First-principles data

monoclinic Sr4HfPbO8 [P2/m, #10] / HSE06 / mean bond length at the Hf site for 6-fold coordination: 2.140 angstrom / mean bond length at the Pb site for 6-fold coordination: 2.204 angstrom
monoclinic Li2HfO3 [C2/m, #12] / r2SCAN / mean bond length at the Hf site for 6-fold coordination: 2.082 angstrom
HfZrTiS2Se4 [Cm] / r2SCAN+D3(BJ) / mean bond length at the Hf site for 6-fold coordination: 2.595 angstrom / mean bond length at the Zr site for 6-fold coordination: 2.615 angstrom
monoclinic Hf2SnS6 [C2/m, #12] / r2SCAN+D3(BJ) / mean bond length at the Hf site for 6-fold coordination: 2.548 angstrom
monoclinic HfTi2S3Se2Te [Cm, #8] / r2SCAN+D3(BJ) / mean bond length at the Hf site for 6-fold coordination: 2.545 angstrom / mean bond length at the Ti site for 6-fold coordination: 2.570 angstrom
monoclinic ordered Hf0.5Zr0.5TaSe4 [C2/m, #12] / r2SCAN+D3(BJ) / mean bond length at the Hf site for 6-fold coordination: 2.641 angstrom / mean bond length at the Zr site for 6-fold coordination: 2.659 angstrom
Al4HfTiO10 [Amm2] / r2SCAN / mean bond length at the Hf site for 6-fold coordination: 2.076 angstrom
monoclinic HfTi2O6 [C2, #5] / r2SCAN / mean bond length at the Hf site for 6-fold coordination: 2.073 angstrom / mean bond length at the Ti site for 6-fold coordination: 1.968 angstrom
monoclinic ordered Hf0.5Ti0.5NbSe4 [C2/m, #12] / r2SCAN+D3(BJ) / mean bond length at the Hf site for 6-fold coordination: 2.636 angstrom / mean bond length at the Ti site for 6-fold coordination: 2.571 angstrom
Hf2SnSe4Te2 [C2/m] / rVV10 / mean bond length at the Hf site for 6-fold coordination: 2.814 angstrom / mean bond length at the Sn site for 6-fold coordination: 2.831 angstrom
monoclinic ordered Hf0.5Zr0.5SnSe2Te2 [C2/m, #12] / r2SCAN+D3(BJ) / mean bond length at the Hf site for 6-fold coordination: 2.868 angstrom / mean bond length at the Zr site for 6-fold coordination: 2.887 angstrom
monoclinic Hf3Se4Te2 [C2/m, #12] / rVV10 / mean bond length at the Hf site for 6-fold coordination: 2.777 angstrom